Task: estimate the r2SCAN result for a near-interface Ge vacancy in SiO2/Si0.5Ge0.5(001) (Si0.5Ge0.5 pseudomorphic to Si) (Si0.5Ge0.5 side of interface 1, d = 6.4 Å, NN = 2 Ge + 2 Si) (remark: one site in one model; one charge is only metastable; the defect moves or rebonds away from this site; the same calculation in HSE06 missed its lab check).
Answer: thermodynamic charge-state transition energy (-3/-4) from the valence band top of Si0.5Ge0.5 0.93 eV

Task: estimate the r2SCAN result for the H interstitial near the interface between HfO2/SiO2 and Si0.5Ge0.5(001) strained to Si (1.3 Å into the amorphous SiO2 from interface 1, the upper (001) face of Si0.5Ge0.5, bound to 1 silicon atoms in charge +1 and 1 in charge -1) (remark: one site in one model; one charge is only metastable; its rebonding leaves an atom further out short of a bond; not converged with the cell's size; the same calculation in HSE06 missed its lab check).
Answer: thermodynamic charge-state transition energy (+1/0) from the valence band top of Si0.5Ge0.5 -0.01 eV and thermodynamic charge-state transition energy (+1/-1) from the valence band top of Si0.5Ge0.5 -0.16 eV